Compound, Space group, Method, Electron band mass [mₑ]
Mg3ZnSe2Te2, Pmm2, r²SCAN, 0.21